Computed values

Q: What does LDA give for Ga2In3As3Sb2 [Imm2, no. 44] (remark: doubtful: it includes the strain energy of another functional's geometry)?
A: The ΔH_f is -0.2 eV per atom.

Q: What does optB88-vdW give for SrCaZn2Si2 [P-3m1]?
A: The DOS within ~0.2 eV of E_F is 0.207 states/eV per atom.

Q: What does HSE06 give for silver aluminum disulfide [P3m1, no. 156]?
A: The lowest zone-center optical phonon frequency (negative if imaginary) is 32.31 cm⁻¹.

Task: estimate the r2SCAN result for FeCu2In4 [I4/mmm, no. 139] (remark: not the ground state).
Answer: ΔH_f 0.1 eV per atom

Task: estimate the LDA result for KNaTiF6 [P312, no. 149] (+3% biaxial strain in (10-10), no Poisson relaxation).
Answer: total energy per atom referenced to zero strain 5.053 meV/atom and average in-plane normal stress (+ tensile, − compressive) 1.675 GPa

Q: What does r2SCAN give for Ba2Ge3Si [P-6m2, no. 187]?
A: The out-of-plane (c-axis) ρλ product is 35.07 10⁻¹⁶ Ω m².

Task: estimate the HSE06 result for Rh2AgIn [P4/mmm, no. 123].
Answer: elastic stiffness coefficient c13 140.1 GPa, elastic stiffness coefficient c33 167.7 GPa, elastic stiffness coefficient c44 99.13 GPa and VRH Poisson's ratio 0.348

Q: What does PBEsol give for Mg4Bi [P-3m1]?
A: The lowest zone-center optical phonon frequency (negative if imaginary) is 36.54 cm⁻¹.

Q: What does r2SCAN+rVV10 give for VN2S6 [R3, no. 146] (+0.75% (0001) biaxial strain)?
A: The DOS within ~0.2 eV of E_F is 0.381 states/eV per atom.

Task: estimate the B1WC result for B3PAsSb [Imm2, no. 44] (at p = 6 GPa).
Answer: computed VBM–CBM gap 1.3 eV

Q: What does DD-RSH-CAM+SOC give for BiSbIn2O6 [Pmn2_1, no. 31] (under uniaxial strain of -1% in the [001] direction)?
A: The computed minimum direct band gap is 3.629 eV.

Task: estimate the BEEF-vdW result for NbWS4 [P2/m, no. 10].
Answer: ΔH_f -0.8 eV per atom